Computed values

With PBEsol, we obtain for ZrCoZn [Cmcm] a cell volume per atom of 15 Å3/atom.

Calculations on ZrSe [P4/nmm, No. 129] with HSE06 yield a cell volume per atom of 20 Å3/atom.

Calculations on TaWSi2C4 [P3m1, No. 156] with PET-OMAD-S (machine-learned potential) yield a cell volume per atom of 12 Å3/atom.

With PET-OMat-S (machine-learned potential), we obtain for Cs3KBeBi2 [R3m] a cell volume per atom of 52 Å3/atom.

With optB88-vdW, we obtain for CaAg2In [I4/mmm, No. 139] a cell volume per atom of 22 Å3/atom.

With PBEsol, we obtain for ZnSiS3 [R-3, No. 148] a cell volume per atom of 18 Å3/atom.

With optB88-vdW, we obtain for Cs2CaH2F2 [I4/mmm, No. 139] (under 2 GPa) a cell volume per atom of 21 Å3/atom.

With HISS, we obtain for In3Ga2Sb3Te3 [Pmm2, No. 25] a cell volume per atom of 34 Å3/atom.

Calculations on InAl3P2Sb2 [Cm, No. 8] with HSE06 yield a cell volume per atom of 26 Å3/atom.

With r2SCAN+rVV10, we obtain for TiVN [P4/nmm, No. 129] a cell volume per atom of 11 Å3/atom.

With r2SCAN, we obtain for La3P2Se [Immm, No. 71] a cell volume per atom of 28 Å3/atom.

With PBEsol, we obtain for LaWN3 [Pmc21, No. 26] a cell volume per atom of 13 Å3/atom.

Calculations on Sr2AlNbO6 [I4/m, No. 87] (uniaxial strain ∥ [110]: -1.2%) with PBEsol yield a cell volume per atom of 12 Å3/atom.

Calculations on Ta2MoAu [Fm-3m, No. 225] with BEEF-vdW yield a cell volume per atom of 18 Å3/atom.

Calculations on In2Al2NAs3 [Cm, No. 8] with HSE06 yield a cell volume per atom of 22 Å3/atom.

Calculations on CuSi2P3 [Imm2, No. 44] with PBEsol yield a cell volume per atom of 18 Å3/atom.